Simulation summary

With TASK, we obtain for an O vacancy with 2 Al substituting for 2 neighboring Hf near the a-HfO2/a-In2O3 interface (a-HfO2 side of interface 1, d = 0.0 Å) (remark: one site in one model; the defect moves or rebonds away from this site; a nearby site is lower; a lower state of another sort isn't counted; the same calculation in HSE06 missed its lab check) a +2/0 CTL referenced to the VBM of amorphous In2O3 of 0.69 eV.